DFT results

At the r²SCAN level, an ordered alloy with Ir on 1 of 8 Ti sites in TiN (Fm-3m) (neutral Ti7IrN8 cell of symmetry Fm-3m, in tension along [100], other stresses relaxed) shows a [010] lateral strain at a longitudinal tensile strain of 12.5% of -2.8 %, a [010] lateral strain at a longitudinal tensile strain of 15% of -3.1 %, a [010] lateral strain at a longitudinal tensile strain of 17.5% of -3.3 %, a [010] lateral strain at a longitudinal tensile strain of 20% of -3.5 %, a [010] lateral strain at a longitudinal tensile strain of 22.5% of -3.8 % and a [010] lateral strain at a longitudinal tensile strain of 25% of -4.0 %.

According to HSE06, Pt_Si-Bi_Si in silicon (lowest-energy configuration for each charge state) (remark: the spin is unsure) has a P_min (q = +1, EF at VBM), lowest principal value of the elastic dipole tensor Pij (P > 0 for expansion) of 2.7 eV, an intermediate principal component of the defect elastic dipole in charge state +1, Fermi energy at the valence-band maximum, positive for a defect that expands the host of 2.7 eV and a highest principal component of the elastic dipole tensor, P_max (charge state +1, Fermi level at the valence band maximum, positive for expansion of the host) of 19.8 eV.

According to r²SCAN, an O atom (bonded to 2 In, 1 Ga and 1 Zn; 3.35 Å from the defect) at an O vacancy holding two H (charge +2; as one H on metal and a hydroxyl; the missing O was bonded to 3 In and 1 Zn; nearest metals Zn at 1.9 Å, In at 2.1 Å, In at 2.2 Å, Ga at 3.7 Å and In at 3.8 Å) in amorphous In-Ga-Zn-O (In:Ga:Zn = 2:1:2) (remark: such values missed their lab check; a learned potential made the glass) has an oxygen-17 quadrupolar coupling C_Q of -3.73 MHz and a quadrupolar asymmetry parameter ηQ of 0.52.

According to PBEsol, Ta grain-boundary diffusion in the (11-22)[1-100] symmetric tilt GB of HCP Ru (remark: the same calculation in r2SCAN missed its lab check) has an energy of substitutional Ta relative to the lowest-energy Ta configuration there of 0.00 eV and an energy difference between the substitutional Ta–vacancy pair on Ru sites and the most stable state of Ta there of 2.27 eV.

At the rev-vdW-DF2 level, BH3* on B-precovered Rh(211), 10.3 B nm⁻² (periodic surface cell of 1.07 square nanometres) (remark: this method missed its lab check on clean surfaces) shows a surface binding energy of the adsorbate, Eb (negative if bound) of -2.63 eV and a weakening of adsorption relative to the clean surface (positive if weaker) of 0.11 eV.

According to r2SCAN with semicore states, an In atom (bonded to 6 O at 2.05 to 2.48 Å) in amorphous In-Zn oxide (In:Zn = 1:2) (defect-free, quenched sample 7) (remark: such values missed their lab check, which had only other elements; a learned potential made the glass) has a ¹¹⁵In quadrupolar coupling constant C_Q of -291 MHz.

According to harmonic transition-state theory on RPBE//rev-vdW-DF2, the reaction AlH(CH3)2* → AlH(CH3)* + CH3* on Al-terminated γ-TiAl(110) precovered with 4.4 N(CH3)2 per nm² (periodic surface cell of 1.37 square nanometres) (remark: the layer rearranges into a higher form than its reference, and a lower one may exist; only an estimate, as no saddle converged; further bonds break past the saddle) has a log10 of the reverse rate constant in s⁻¹ at 300 °C, per site at unit coverages of -0.8 and a decadic logarithm of the reactive sticking coefficient at 300 °C in the absence of blocking by the layer of -18.6.

At the r²SCAN level, V_In-Si_Ga in IGZO (P2/m) (ordered-cation cell, In site, coordination number 6 (O), d_avg = 2.19 Å, M = 2 μB (q = +2), M = 1 μB (q = +1)) (remark: the same atoms are lower as another defect; such values missed their lab check) shows a relaxation energy in charge state +1, from the equilibrium geometry of charge state +2 of 1.56 eV.